1. ZnInNO [Pmc2_1, No. 26], (010) surface, t_film = 11.6 Å: optB88-vdW electron affinity 5.43 eV
2. Bi5SbS3Te6, isolated sheet: HSE03 (remark: doubtful) electron affinity 4.45 eV
3. BaLaAgS3 (barium lanthanum silver sulfide) [P2_1/m, No. 11], (010) surface, t_film = 4.2 Å: vdW-DF2 electron affinity 2.76 eV
4. CdZn4Se3Te2 [Imm2], (010) surface, 4.2 Å film: DFT-HSE06 electron affinity 3.05 eV
5. ordered Hf0.8Ti0.2S0.2Se1.8 [Cm, No. 8], isolated sheet, number of layers: 1: vdW-DF3-opt1 electron affinity 5.47 eV
6. 2H-CdI2 [P-3m1, No. 164], isolated sheet, number of layers: 4: DFT-r2SCAN electron affinity 3.78 eV
7. SrCaHgAs2 (strontium calcium mercury arsenide) [Cmc2_1, No. 36], (100) surface, t_film = 8.7 Å: DFT-HSE06 electron affinity 3.22 eV
8. Mg2Cd3Te5 [Imm2], (100) surface, 6.9 Å film: HISS electron affinity 3.24 eV
9. ZrS2 [Fd-3m], (001) surface, 12.9 Å film: HISS electron affinity 5.08 eV
10. Bi5SbS2Te7 [Cm, No. 8], isolated sheet, number of layers: 2: DFT (LDA) electron affinity 4.83 eV
11. B3N2P [I-4m2], (100) surface, 8.3 Å film: DFT-HSE06 electron affinity 4.09 eV
12. SrCuP (strontium copper phosphide) [P-6m2, No. 187], (11-20) surface, t_film = 10.1 Å: r²SCAN+SOC electron affinity 2.85 eV
13. CaBi2O6 (calcium bismuth oxide) [P-31m, No. 162], (11-20) surface, t_film = 5.5 Å: DFT-r2SCAN electron affinity 6.28 eV
14. CdO (cadmium oxide) [P6_3/m, No. 176], (10-10) surface, t_film = 4.9 Å: DFT-r2SCAN electron affinity 4.42 eV
15. RbAuC2 [P4/mmm], (110) surface, 12.6 Å film: HSE12+SOC electron affinity 2.41 eV
16. Hf2ZrSe6, sheet: DFT-PBEsol electron affinity 5.11 eV
17. Ba3Lu2O6 (barium lutetium oxide) [I4/mmm, No. 139], (101) surface, t_film = 4.2 Å: WC electron affinity 0.42 eV
18. ScCuSe2 (scandium copper selenide) [P3m1, No. 156], (11-20) surface, t_film = 15.5 Å: HISS electron affinity 3.50 eV
19. Cd3S2Te [P63mc], (10-10) surface, 3.7 Å film: DFT-r2SCAN electron affinity 3.54 eV
20. ordered Si0.5Ge0.5 [Fmmm, No. 69], (110) surface, 12.7 Å film with H-terminated surfaces: HSEsol electron affinity 3.63 eV
21. Pb2Sn2S3Se [P4mm], (110) surface, 5.9 Å film: DFT (LDA) electron affinity 3.32 eV
22. YWN3 (yttrium tungsten nitride) [C2/c, No. 15], (001) surface, t_film = 8.7 Å: DFT-PBEsol electron affinity 4.04 eV
23. ordered Cd0.8Hg0.2S0.6Se0.4 [R3m, No. 160], (010) surface, t_film = 6.3 Å: DFT-r2SCAN electron affinity 4.15 eV
24. HoOH [F-43m, No. 216], (110) surface, t_film = 3.7 Å: DFT-PBEsol electron affinity 3.63 eV